First-principles data

formula & space group & method & result \\
\hline
monoclinic LaScTaNbO$_8$ & No. 5 & LDA & average nearest-neighbor distance around Nb (CN = 4) 1.891 Å; average nearest-neighbor distance around Ta (CN = 4) 1.904 Å \\
monoclinic YNbO$_4$ & No. 13 & PBEsol & average nearest-neighbor distance around Nb (CN = 4) 1.912 Å \\